RPBE//r2SCAN+rVV10 run on β-ZrF4(100) with one added ZrF4 unit, reaction Zr* + 4 F* + Sn(acac)2(g) → ZrF3(acac)(g) + SnF(acac)(g) at the added Zr atom (originally bonded to 6 F), 1.54 nm² cell (remark: r2SCAN+rVV10 missed its lab check on which materials etch) finished: overall reaction energy per atom removed = -0.67 eV